Calculated properties

| compound | system | method | remark | IR intensity per cell from the dynamic dipole normal to the surface [km/mol] |
|---|---|---|---|---|
| α-cristobalite SiO₂(101) with a single-silanol density of 4.9 nm⁻² | band of the bend of CH bonded to two C and Zr (the 6th highest in wavenumber of 6 such; 3 modes per cell) at the reacting site after the step O-SiMe3* + ZrCp(NMe2)3 → O-Zr(C5H5)(NMe2)2* + SiMe3(NMe2) (earlier: SiMe3(NMe2) binds at O-H and loses NMe2 as HNMe2), cell covering 1.6 square nanometres | r²SCAN+rVV10 | not checked against measurements; the product may have lower forms | 41 |